Simulation summary

* an O vacancy near the interface of SiO2 on Si(001) (model 3), 1.8 Å into the amorphous SiO2 from interface 1: TASK (remark: one site in one model; shallow levels aren't counted) stable charge across the gap of Si 0.00 e